Formula & Case & Theory & Mean length of the Si-W bonds to the surface [Å] & Mean length of the C-W bonds to the surface [Å] & Mean length of the N-W bonds to the surface [Å] & Mean Bader charge of a molecule's largest adsorbed fragment [e] & Change in the cell's dipole moment from the uninhibited surface (positive if its positive end points outward) [e Å] \\
\hline
W (110), bare & inhibitor layer of (dimethylamino)trimethylsilane (bound by SiMe3(NMe2) → SiC5H14N* + ½ H2), grafting density 0.7 molecules/nm², 1.48 nm² simulation cell & r2SCAN+rVV10 & 3.15 & 2.36 & 2.36 & -0.60 & 0.89 \\